DFT results

With WC, we obtain for intermetallic Pd2AuCu3Sn6 (space group No. 146) a calculated energy gap of 0.0 eV.

With GGA-PBEsol, we obtain for a (110)-oriented surface of beryllium zinc oxide (BeZnO2) (space group No. 122) (thickness t = 6.0 Å) an E_vac − E_CBM of 3.6 eV.